DFT results

Calculations on a (001) slab of Al$_{2}$CoY (~14 Å thick, outermost Al replaced by Ge) with BEEF-vdW yield a near-Fermi-level density of states (DOS, window half-width ≈ 0.2 eV) of 0.712 states/eV per atom. Calculations on a (100)-oriented AuPt$_{2}$ surface (space group I4/mmm) (5.6 Å thick layer) with v2-sregTM yield a near-Fermi-level density of states (DOS, window half-width ≈ 0.2 eV) of 1.484 states/eV per atom. With r2SCAN, we obtain for the (110) surface of Mo2RhNi (space group Pmmm) (4.4 Å film) a near-Fermi-level density of states (DOS, window half-width ≈ 0.2 eV) of 0.964 states/eV per atom. With PBEsol, we obtain for a (110)-oriented In$_{2}$AuPd surface (space group P4/mmm) (4.7 Å thick layer) (remark: doubtful: the k-mesh, or the interpolation on it, may be too coarse) a near-Fermi-level density of states (DOS, window half-width ≈ 0.2 eV) of 0.285 states/eV per atom. Calculations on Y4Au3Zn (space group P4/mmm) with HSE12s yield a near-Fermi-level density of states (DOS, window half-width ≈ 0.2 eV) of 0.496 states/eV per atom. Calculations on a (001)-oriented Mo$_{6}$WTa$_{5}$ surface (space group Immm) (13.5 Å thick layer) with HSE06 yield a near-Fermi-level density of states (DOS, window half-width ≈ 0.2 eV) of 0.662 states/eV per atom. With HSEsol, we obtain for the (100) surface of TiRuAgAl (space group I-4m2) (5.6 Å film) a near-Fermi-level density of states (DOS, window half-width ≈ 0.2 eV) of 0.424 states/eV per atom. Calculations on a (100)-oriented D022 Al$_{3}$Nb surface (space group I4/mmm) (9.6 Å thick layer) with vdW-DF-cx yield a near-Fermi-level density of states (DOS, window half-width ≈ 0.2 eV) of 0.452 states/eV per atom. Calculations on a (11$\bar{2}$0)-oriented ZrHfSbAs surface (space group P$\bar{3}$m1) (5.8 Å thick layer) with r2SCAN yield a near-Fermi-level density of states (DOS, window half-width ≈ 0.2 eV) of 0.442 states/eV per atom. With r2SCAN, we obtain for TiBa$_{2}$Se$_{4}$ (space group I4/mmm) a near-Fermi-level density of states (DOS, window half-width ≈ 0.2 eV) of 0.069 states/eV per atom. Calculations on a (010)-oriented AlCu$_{2}$Ba surface (space group Pmmn) (13.9 Å thick layer) with HSE12 (remark: doubtful) yield a near-Fermi-level density of states (DOS, window half-width ≈ 0.2 eV) of 0.399 states/eV per atom. Calculations on a (100)-oriented BiPt$_{2}$Y$_{2}$ surface (space group P4/mbm) (7.9 Å thick layer) with r2SCAN (remark: doubtful) yield a near-Fermi-level density of states (DOS, window half-width ≈ 0.2 eV) of 0.367 states/eV per atom.